orthorhombic Ca3Cu2O5 in Immm, O_i^× center, 50-atom supercell
functional: PBEsol+U
density of states within about 0.4 eV of the Fermi energy: 0.205 states/eV per atom

kotulskite (palladium monotelluride) in P63/mmc, As_Te center, sublattice concentration 1/24
functional: r2SCAN+SOC
remark: doubtful
density of states within about 0.4 eV of the Fermi energy: 0.426 states/eV per atom

trigonal Al3AuCa3Ge2 in P31m, Tl_Al center, sublattice concentration 1/9
functional: r2SCAN+SOC
density of states within about 0.4 eV of the Fermi energy: 0.168 states/eV per atom

AlB2-type chromium diboride, Ti_Cr center, sublattice concentration 1/8
functional: HSE
density of states within about 0.4 eV of the Fermi energy: 0.162 states/eV per atom
spin polarization around the Fermi energy: 22.98 %
total spin moment ms of the cell: 15.51 μ_B
maximum atom-resolved spin moment: 2.443 μ_B

Ti15In6BiAs2 in Fmmm
functional: HSE
density of states within about 0.4 eV of the Fermi energy: 0.544 states/eV per atom

full-Heusler AlCo2Mn, Pb_Mn center, 25% Pb substitution
functional: HISS
density of states within about 0.4 eV of the Fermi energy: 0.337 states/eV per atom
spin polarization around the Fermi energy: -42.43 %
total spin moment ms of the cell: 26.92 μ_B
maximum atom-resolved spin moment: 4.244 μ_B

Sr2CaAu2 in P4/mbm, neutral Sr vacancy, 40-atom cell
functional: r²SCAN
density of states within about 0.4 eV of the Fermi energy: 0.573 states/eV per atom

FeIr2 in P-3m1, Ru substituting for Fe, 1 in 9
functional: HSE
density of states within about 0.4 eV of the Fermi energy: 0.662 states/eV per atom
spin polarization around the Fermi energy: 5.56 %
total spin moment ms of the cell: 27.37 μ_B
maximum atom-resolved spin moment: 3.499 μ_B

C15 Co2Ti, Mo_Co center, sublattice concentration 1/16
functional: GGA-PBEsol
density of states within about 0.4 eV of the Fermi energy: 1.360 states/eV per atom

tetragonal Nb4Sn3 in I4/mmm
functional: HISS
density of states within about 0.4 eV of the Fermi energy: 0.421 states/eV per atom

orthorhombic ordered Hf0.5Ti0.5Si2 in Pmma, H_i^× center, 48-atom supercell
functional: HSE
density of states within about 0.4 eV of the Fermi energy: 0.237 states/eV per atom

tetragonal Co2Fe13Ni in P4/mmm, Mn_Co center (site 1 of 2), sublattice concentration 1/4
functional: GGA-PBEsol
density of states within about 0.4 eV of the Fermi energy: 0.979 states/eV per atom
spin polarization around the Fermi energy: 5.54 %
total spin moment ms of the cell: 67.22 μ_B
maximum atom-resolved spin moment: 2.476 μ_B

monoclinic AgGaSr2 in P21/m, V_Sr^× center (next to 4 Ag and 3 Ga), 32-atom supercell
functional: r2SCAN+SOC
density of states within about 0.4 eV of the Fermi energy: 0.683 states/eV per atom

orthorhombic CaGa3Ru2 in Cmcm
functional: r²SCAN
density of states within about 0.4 eV of the Fermi energy: 0.541 states/eV per atom

HfZrAsP in P-6m2, S substituting for P, 1 in 8
functional: HSE
density of states within about 0.4 eV of the Fermi energy: 0.234 states/eV per atom

cubic MnMoNbTa in F-43m
functional: r²SCAN
density of states within about 0.4 eV of the Fermi energy: 0.686 states/eV per atom